{"formula": "ordered In0.75Al0.25Sb", "sg": "P3m1, No. 156", "case": "(11-20) face, 4.5 Å thick film", "xc": "GGA-PBEsol", "electron affinity χ [eV]": 3.72}
{"formula": "La2Pd6B", "sg": "R-3m, No. 166", "case": "(0001) face, 10.3 Å thick film", "xc": "r2SCAN+SOC", "theoretical band gap [eV]": 0.00}